We ran PBE, from the optical spectrum on orthorhombic CaIn2Sn2 (Cmmm) (wavelength: 300, thickness: 10) and found that its plasma energy of the free electrons is 5.25 eV.